Compound  Case  Functional  Remark  Effect of solute on work of separation, per solute atom, Rice-Wang (positive = cohesion-enhancing, negative = embrittling), ground-state solute site on either fracture surface [eV]  Change in work of separation per unit area (solute at its most stable site on either fracture surface) [J m-2]  Energy to transfer the solute from an interstitial site in bulk Al3Sc to its most stable site on either fracture surface [eV]
interstitial H at the Σ5 (210)[001] symmetric tilt grain boundary in L12 Al3Sc  one solute atom per 1.12 nm²  r²SCAN  not checked against measurements  -0.66  -0.09  -1.13